r2SCAN run on chalcopyrite cadmium germanium arsenide in I-42d, substitutional silicon on the cadmium site, site fraction 1/8 finished: a-axis length = 5.978 angstrom, cell length c = 11.28 angstrom, avg. dopant–NN distance (4 neighbors) = 2.426 angstrom, change in average atomic volume = -0.445 %
HSE06 run on barium aluminum tantalate (Ba2AlTaO6) in Fm-3m finished: computed maximum gap around the Fermi energy = 5.145 eV, computed E_LUMO − E_HOMO = 5.145 eV
DD-r2SCANH+SOC run on Sc2Ga2AlN5 in R3m, neutral Ga-on-Sc antisite (site 1 of 2), 40-atom cell finished: computed maximum gap around the Fermi energy = 2.794 eV, computed E_LUMO − E_HOMO = 2.794 eV
PBEsol run on As4La2NiRh3 in P-4m2, substitutional germanium on the arsenic site (site 3 of 3), 6.25% Ge-doped finished: average DOS within approximately ±0.4 eV of the Fermi level = 0.627 states/eV per atom
r2SCAN run on Sr2MnO3F in P4/nmm, (100) surface, 5.7 Å film (remark: not the ground state) finished: mean NN distance = 2.119 angstrom, separation of the film's two opposite outermost atomic planes = 4.058 angstrom, minimum nearest-neighbour distance = 1.836 angstrom
PBEsol run on CrN3Ti2 in P-3m1, neutral vacant chromium site, calculated in a cell of 48 atoms finished: average DOS within approximately ±0.4 eV of the Fermi level = 0.417 states/eV per atom, spin polarization near EF = 4.45 %, total magnetization of the cell = 14.38 Bohr magnetons, maximum atom-resolved spin moment = 2.033 Bohr magnetons
HSE06 run on CoNiPtSi3 in R3m (remark: doubtful: it includes the strain energy of another functional's geometry) finished: ΔEf = -0.3 eV atom⁻¹
HSE03 run on Y5N in R-3m finished: average DOS within approximately ±0.4 eV of the Fermi level = 0.979 states/eV per atom
rev-vdW-DF2 run on Pd5Sn in Cmmm, neutral Pd vacancy (site 3 of 3), 36-atom cell, Pd-rich (remark: doubtful: it includes the strain energy of another functional's geometry) finished: energy of formation = 1.1 eV
r2SCAN+SOC run on Cu6InZn6 in C2/m, neutral vacant zinc site (site 1 of 3), calculated in a cell of 26 atoms finished: average DOS within approximately ±0.4 eV of the Fermi level = 0.261 states/eV per atom
SG4 run on Bi2Sb4SeTe8 in C2/m (remark: doubtful: it includes the strain energy of another functional's geometry) finished: ΔEf = -0.2 eV atom⁻¹
r2SCAN run on Pb4SSeTe2 in R-3m finished: a-axis length = 4.458 angstrom, cell length c = 43.62 angstrom
rev-vdW-DF2 run on Al5PtRh4 in P4/mmm, neutral vacant aluminum site (site 3 of 3), calculated in a cell of 40 atoms finished: average DOS within approximately ±0.4 eV of the Fermi level = 0.296 states/eV per atom
HSE06 run on Al9Ga13In2N15P9 in P31m, small pair separation finished: average DOS within approximately ±0.4 eV of the Fermi level = 0.047 states/eV per atom
SOGGA11 run on Au2Ca2PSb in P3m1, substitutional sulfur on the antimony site, site fraction 1/9 (remark: doubtful: it includes the strain energy of another functional's geometry) finished: energy of substitution = 0.3 eV
optB86b-vdW run on NiPdSb in F-43m, substitutional silicon on the antimony site, site fraction 1/8 (remark: doubtful: it includes the strain energy of another functional's geometry) finished: energy of substitution = 0.4 eV
PBEsol run on Pd4Cu3In2 in C2/m finished: computed band gap = 0.0 eV
PBEsol run on BiTi3 in C2 finished: average DOS within approximately ±0.4 eV of the Fermi level = 1.087 states/eV per atom
PET-OMat-S (machine-learned potential) run on Ba2ZnIn3Ga4 in P-4m2, neutral Ga vacancy (site 1 of 3), 30-atom cell, from the pure elements finished: energy of formation = 0.6 eV
r2SCAN run on Y2OBr2, sheet finished: ionization potential (IP) = 4.3 eV
MACE-MPA-0 (machine-learned potential) run on anti-bixbyite zinc nitride, substitutional aluminum on the zinc site, site fraction 1/24 finished: energy of substitution = -2.1 eV
MACE-MPA-0 (machine-learned potential) run on B4PAsSb2 in I-42m, neutral B vacancy, 32-atom cell, from the pure elements finished: energy of formation = 0.3 eV
r2SCAN-L run on O5RuW in Amm2, substitutional sulfur on the oxygen site (next to 2 Ru and 1 W), site fraction 1/20 (remark: doubtful: the cells may differ in a second way, such as a distortion that only some of them made, so their differences needn't come from the stated change) finished: average DOS within approximately ±0.4 eV of the Fermi level = 0.236 states/eV per atom
r2SCAN run on RuSiTi(100) slab in Pnma, 12.1 Å slab finished: work function Φ = 4.6 eV
LDA run on MgNiP in P4/nmm, (100) surface, 7.5 Å film (remark: doubtful: it includes the strain energy of another functional's geometry) finished: surface formation energy = 1.3 J m⁻²
WC run on Al2Ga2PSb3 in Pmm2 finished: mean atomic volume = 27 Å3/atom
N12 run on In4AlP4Sb in Imm2, (010) surface, 8.4 Å film finished: ionization potential (IP) = 4.4 eV
r2SCAN+SOC run on Ag2CaCu9 in C2/m, neutral silver-on-copper antisite defect (site 1 of 3), calculated in a cell of 36 atoms finished: average DOS within approximately ±0.4 eV of the Fermi level = 0.313 states/eV per atom
LDA run on dititanium nitride (Ti2N) in P-3m1 finished: average DOS within approximately ±0.4 eV of the Fermi level = 0.828 states/eV per atom
MACE-MPA-0 (machine-learned potential) run on K3NaOBr2 in I4mm finished: ΔEf = -1.5 eV atom⁻¹
r2SCAN run on BiGaHfPt2Zr in I-4 finished: me* = 0.77 mₑ
r2SCAN run on B3Ir(11-20) slab in P-6m2, 5.8 Å slab finished: computed band gap = 0.0 eV